ordered Hf0.5Zr0.5O2 (space group #4), substitutional Au on the Hf site (Au(Hf)), alloy with ordered site occupancies / r2SCAN with HSE06 band edges (remark: spin-orbit coupling matters here, and is left out; less sure for a partly filled d or f shell; the host's gap may be too narrow) / (3-/2-) CTL above the VBM: 3.27 eV / (3-/2-) CTL below the CBM: 2.44 eV
GaAlSb2 (space group P-4m2), interstitial P, an ordered alloy / HSE (remark: a lower state may be missing; spin-orbit coupling matters here, and is left out; this method missed its lab check) / (1-/1+) CTL above the VBM: 0.48 eV / (1-/1+) CTL below the CBM: 0.62 eV
ordered In0.125Al0.875N (space group #8), interstitial Pt (Pt(i)), alloy with ordered site occupancies / G₀W₀@r2SCAN + r2SCAN relaxation energies (remark: a lower state may be missing; spin-orbit coupling matters here, and is left out; less sure for a partly filled d or f shell; the host's gap may be too narrow; not converged with the cell's size; not checked against measurements) / (0/1+) CTL above the VBM: 1.49 eV
β-Si3N4 (space group P63/m), Ti on Si's site next to a vacancy of N, on the N site with 3 Si neighbours at a mean 1.73 Å, net spin 0 μB at charge +3 and 1 μB at charge +2, in a metastable form at charge +2 / HSE (remark: it has rearranged away from the named sites; one charge is never the lowest (negative U)) / (2+/3+) CTL above the VBM: 1.32 eV / (2+/3+) CTL below the CBM: 4.45 eV
ordered ZnSe0.25S0.75 (space group #215), substitutional Sn on the S site (Sn(S)), alloy with ordered site occupancies / DD-RSH-CAM / (2+/4+) CTL above the VBM: 1.04 eV / (2+/4+) CTL below the CBM: 2.67 eV / (1+/2+) CTL above the VBM: 1.29 eV / (1+/2+) CTL below the CBM: 2.42 eV / (0/1+) CTL above the VBM: 1.77 eV / (0/1+) CTL below the CBM: 1.94 eV
Mg on S's site in free-standing monolayer 2H-MoS2 / dielectric-dependent range-separated hybrid r2SCAN (remark: such values missed their lab check) / (1-/0) CTL above the VBM: 2.23 eV / (1-/0) CTL below the CBM: 0.52 eV / ε(0/-1) vs. vacuum: -4.43 eV
ordered In0.25Al0.75As (space group #215), substitutional Ti on the Al site (Ti(Al)), alloy with ordered site occupancies / r2SCAN with HSE06 band edges (remark: less sure for a partly filled d or f shell; this method missed its lab check) / (0/1+) CTL above the VBM: 0.86 eV / (0/1+) CTL below the CBM: 1.29 eV / (1-/0) CTL above the VBM: 1.69 eV / (1-/0) CTL below the CBM: 0.46 eV
cubic BN, substitutional Pd on the B site (Pd(B)) / HSE (remark: less sure for a partly filled d or f shell; the host's gap may be too narrow) / (2-/1-) CTL above the VBM: 4.51 eV / (2-/1-) CTL below the CBM: 1.28 eV